Simulation summary

Task: estimate the r2SCAN meta-GGA result for ZrFeRh₄Zn₂ [P4/mmm, no. 123].
Answer: Re(ε) at 633 nm 8.1 and optical dielectric constant (imaginary part, 633 nm) 25